DFT results

TlNO2 (P3121) by DFT-r2SCAN -> in-plane (ab) electron effective mass 0.94 m0, c-axis electron effective mass 2.1 m0